Computed values

Task: estimate the PBEsol result for Eu3Zn6As4P2 (space group C2/m).
Answer: volume 20 Å³ per atom

Task: estimate the PBE+D3(BJ) result for a two-dimensional crystal of ordered Hf0.25Zr0.5Ti0.25S2 (space group Amm2) (2-layer).
Answer: calculated band gap 0.8 eV

Q: What does PBEsol give for the Ti2Sn(11-20) surface (space group P6_3/mmc) (7.0 Å thick)?
A: The mean distance to the nearest neighbour is 2.757 Å, the distance between the film's outermost nuclei is 5.359 Å and the shortest distance between two atoms is 2.706 Å.

Q: What does HSE06 give for ordered AlSe0.75S0.25 (space group P3m1)?
A: The calculated widest gap near the Fermi level is 1.858 eV and the calculated gap between filled and empty levels is 1.858 eV.

Task: estimate the PBEsol result for the ordered Hg0.5Zn0.5Te(11-20) surface (space group P3m1) (4.4 Å thick).
Answer: surface energy 0.2 J/m²

Q: What does PBEsol give for ScInO3 (space group R3c)?
A: The formation energy is -2.6 eV per atom.

Q: What does PBEsol give for W3Re (space group R-3m)?
A: The volume is 15 Å³ per atom.

Q: What does PBE+D3 give for the Au2S3(010) surface (space group Fdd2) (10.8 Å thick) (remark: doubtful: it includes the strain energy of another functional's geometry)?
A: The surface energy is 0.7 J/m².

Q: What does LDA give for the Ni2Cu5(100) surface (space group C2/m) (8.2 Å thick)?
A: The density of states within about 0.2 eV of the Fermi level is 0.691 states/eV per atom.

Q: What does PBEsol give for ordered In0.6Ga0.4P0.4As0.6 (space group R3m)?
A: The lowest optical phonon at the zone centre (negative if imaginary) is 35.32 cm⁻¹.

Task: estimate the PBEsol result for the (001) surface of NbPSe (space group Immm) (12.4 Å film).
Answer: surface energy 1.2 J/m²

Q: What does MACE-MPA-0 (machine-learned potential) give for a neutral H interstitial in InGa2SbAs2 (space group P3m1) (24-atom cell, from the pure elements)?
A: The formation energy is 0.9 eV.

Q: What does r2SCAN give for the P_C defect in Hf3CN2 (space group C2/m) (1-in-5 replacement)?
A: The lattice constant a is 5.650 Å, the lattice constant b is 9.777 Å, the lattice constant c is 3.262 Å, the mean distance from the doped site to its 6 nearest neighbours is 2.433 Å and the change in volume per atom is 2.912 %.

Task: estimate the PET-OMat-S (machine-learned potential) result for the HfCoGa(10-10) surface (space group P-62m) (6.0 Å thick).
Answer: surface energy 2.0 J/m²

Q: What does PBE give for the Cu3Ti-type Cu3Sn(100) surface (4.3 Å thick)?
A: The density of states within about 0.2 eV of the Fermi level is 0.510 states/eV per atom.

Q: What does PBE0@PBE give for the NaC(110) surface (space group I4_1/acd) (4.7 Å thick)?
A: The electron affinity is 0.5 eV.